Simulation summary

According to r2SCAN+SOC, a (1 1 0) slab of Ca1 La1 Zn1 (I4mm) (10.2 Å film) has an electron work function of 2.87 eV.
At the r2SCAN+D3(BJ) level, a (10-10) slab of Mg2 Pd3 Sn1 (P-3m1) (11.7 Å film) shows an electron work function of 3.67 eV.
According to GGA-PBEsol, a (1 1 0) slab of Mn1 Rh2 Ti1 (P4/mmm) (6.5 Å film) has an electron work function of 4.63 eV.
According to GGA-PBEsol, a (11-20) slab of In1 Mg1 N2 Ti4 (P-6m2) (4.6 Å film) has an electron work function of 3.60 eV.
At the r2SCAN meta-GGA level, a (11-20) slab of Ir1 Ru3 (P-6m2) (6.7 Å film) shows an electron work function of 4.54 eV.
According to optB88-vdW, a (1 1 0) slab of La1 Rh4 Sc5 (P4/mmm) (9.1 Å film) has an electron work function of 3.86 eV.
At the GGA-PBEsol level, a (0 0 1) slab of B4 Ba1 Pt4 (I4/m) (7.0 Å film) (remark: doubtful: this method may have relaxed the cell to another structure than the given one) shows an electron work function of 4.16 eV.
According to HSE06 hybrid DFT, a (1 0 1) slab of Nb2 Pt1 (I4/mcm) (6.0 Å film) has an electron work function of 4.31 eV.
According to HSE06 hybrid DFT, a (1 1 0) slab of La2 Mg3 Sr1 (P4/mmm) (11.3 Å film) has an electron work function of 3.00 eV.
At the r2SCAN meta-GGA level, a (1 0 0) slab of ordered Hf0.7Zr0.3 (Immm) (9.6 Å film) shows an electron work function of 4.19 eV.
At the vdW-DF2 level, the (110) surface of AgZnTe2 (I-42d) (8.8 Å film) shows an electron work function of 5.61 eV.
At the DFT-LDA level, the (10-10) surface of Pd2Ag7 (P-31m) (17.0 Å film) shows an electron work function of 4.49 eV.
At the GGA-PBEsol level, a (100) surface slab of Co1 Ir2 Ni1 (about 7 Å thick, with Pt for the outermost Co) shows an electron work function of 5.56 eV.
According to GGA-PBEsol, a (0 1 0) slab of Pt6 Rh2 Ru1 (C2/m) (5.8 Å film) has an electron work function of 5.54 eV.
At the optB88-vdW level, the (100) surface of Ir5Co4 (I4/mmm) (7.8 Å film) (remark: not the ground state) shows an electron work function of 4.32 eV.
According to HSE06 hybrid DFT, a (1 0 0) slab of N4 Nb1 Ti4 (I4/m) (13.3 Å film) has an electron work function of 2.76 eV.
At the optB88-vdW level, a 2D sheet of S1 Se3 Sn1 Ti1 (Cm) (2 layers) shows an electron work function of 5.99 eV.
According to r2SCAN meta-GGA, a (001) film of Pd3AuSn (about 9 Å thick (on the ordered crystal's own axes)) has an electron work function of 4.93 eV.
At the GGA-PBEsol level, a (100) surface slab of Cl1 Ni1 O3 Sr2 (about 8 Å thick) shows an electron work function of 4.55 eV.
According to HSE06 hybrid DFT, a (11-20) slab of C2 Hf1 S2 Sc3 (P3m1) (5.1 Å film) has an electron work function of 2.95 eV.
According to mBEEF, Bi at the Zr position in a sheet of ordered Hf0.5Zr0.5SSe (25% Bi) has an electron work function of 6.75 eV.
According to r2SCAN+SOC, a (1 0 0) slab of Ir1 Rh3 (I4/mmm) (9.5 Å film) has an electron work function of 5.22 eV.
At the r2SCAN meta-GGA level, a (1 1 0) slab of Fe1 Rh2 Ti3 (P4/mmm) (4.1 Å film) shows an electron work function of 4.25 eV.
At the HSEsol level, a (1 0 0) slab of Pd2 Si2 Sr1 (I4/mmm) (8.5 Å film) shows an electron work function of 3.82 eV.